Computed values

KPrO2 [R-3m]
functional: r²SCAN
rms displacement along one axis at 0 K (K): 0.060 Å
rms displacement along one axis at 0 K (Pr): 0.033 Å
rms displacement along one axis at 0 K (O): 0.060 Å

In2SeS2 [I41md]
functional: r2SCAN+rVV10
percent change of axes for 1 percent of volume (a): 0.30
percent change of axes for 1 percent of volume (c): 0.39

LaTaO4 [P2/c], at 300 K
functional: r²SCAN
lattice thermal conductivity within one 100 nm grain (a): 4.4 W/(m K)
lattice thermal conductivity within one 100 nm grain (b): 3.3 W/(m K)
lattice thermal conductivity within one 100 nm grain (c): 4.7 W/(m K)

gehlenite Ca2Al2SiO7
functional: r²SCAN
highest polar longitudinal frequency: 1014 cm-1

In2AlN3 [Cmc21]
functional: r²SCAN
spontaneous polarisation: 113 μC/cm²
switching barrier upper bound: 176 meV/atom
polar well depth upper bound: 176 meV/atom
ideal switching field upper bound: 32.9 MV/cm
non-polar reference's energy above the crystal: 176 meV/atom

ordered SrSe0.5S0.5 [R-3m], holes
functional: r2SCAN + spin-orbit coupling
Seebeck coefficient at 900 K (doping 1e+18 per cm³): 685 μV/K
Seebeck coefficient at 900 K (doping 1e+19 per cm³): 487 μV/K
Seebeck coefficient at 900 K (doping 1e+20 per cm³): 295 μV/K
Seebeck coefficient at 900 K (doping 1e+21 per cm³): 139 μV/K

Fe(SeO3)F [P21/c]
functional: r2SCAN+U
highest phonon frequency: 864 cm-1
highest longitudinal phonon frequency at gamma: 854 cm-1
mean phonon frequency: 354 cm-1
Debye temperature of the mean phonon frequency: 678 K
widest phonon gap: 29 cm-1
zero point energy: 65.8 meV/atom

ordered InSe0.25S0.75 [Pmn21]
functional: r2SCAN+rVV10
nearest neighbours (In–S): 2.46 Å
nearest neighbours (In–Se): 2.58 Å

BaPtTeO6 [P312], holes
functional: HSE06 + spin-orbit coupling
remark: The holes are so heavy that they may hop rather than move in bands, which the calculation assumes
Seebeck coefficient at 900 K (doping 1e+18 per cm³): 823 μV/K
Seebeck coefficient at 900 K (doping 1e+19 per cm³): 625 μV/K
Seebeck coefficient at 900 K (doping 1e+20 per cm³): 427 μV/K
Seebeck coefficient at 900 K (doping 1e+21 per cm³): 229 μV/K

ZnBeGe2N4 [I-4], at 600 K
functional: r²SCAN
lattice thermal conductivity: 20 W/(m K)
isotopically pure lattice thermal conductivity: 22 W/(m K)
lattice thermal conductivity in 100 nm grains: 11 W/(m K)
lattice thermal diffusivity: 5.7 mm²/s
isochoric heat capacity: 3.58 MJ/(m³ K)
heat capacity weighted anharmonic linewidth percent of frequency: 0.97

Sr3Sc(BO3)3 [R-3], at 300 K
functional: r²SCAN
frequency below which heat is carried in 100 nm grains (50%): 61 cm-1
frequency below which heat is carried in 100 nm grains (90%): 262 cm-1

MgNiP2O7 [P-1], at 300 K
functional: r2SCAN+U
lattice thermal conductivity within one 100 nm grain (a): 3.6 W/(m K)
lattice thermal conductivity within one 100 nm grain (b): 4.4 W/(m K)
lattice thermal conductivity within one 100 nm grain (c): 4.3 W/(m K)